{"compound": "RhPd4Pt4", "space_group": "Cm, no. 8", "method": "PBEsol", "mean density of states in a window of roughly ±0.4 eV centred on E_F [states/eV per atom]": 1.637, "enthalpy of mixing ΔH_mix from the I4/mmm end members RhPt8 and RhPd8 [meV atom⁻¹]": -21.06}